Simulation summary

WCrMn4 (F-43m), Cr-site Sb (Sb_Cr), sublattice concentration 1/4 / MACE-MPA-0 (machine-learned potential) / ΔE_sub 1.15 eV
Si3C(11-20) (P-6m2), 8.5-Å-thick slab / PBEsol / surface energy 0.34 J m⁻²
Ti3SnO8 (P2) / PBEsol / mean atomic volume 10.6 Å^3/atom
Sr2MgAg4Ga3 (P-4m2) / optB88-vdW / average DOS within approximately ±0.4 eV of the Fermi level 0.512 states/eV per atom
LaPtGa2Ge (Fmm2) / r2SCAN / average DOS within approximately ±0.4 eV of the Fermi level 0.320 states/eV per atom / enthalpy of mixing ΔH_mix from the I4mm end members LaPtGa3 and LaPtGe3 -55.04 meV per atom
Rb2ReBr6 (Fm-3m), neutral Br vacancy, 36-atom cell / r2SCAN (remark: not the ground state) / total magnetic moment per cell 13 Bohr magnetons / maximum local spin moment 2.779 Bohr magnetons
Ta2PtPd4(100) (C2/m), 13.3-Å-thick slab / r2SCAN / average DOS within approximately ±0.2 eV of the Fermi level 0.564 states/eV per atom
Rb4IrO4 (C2/m) / r2SCAN (remark: doubtful) / average electron effective mass 4.01 mₑ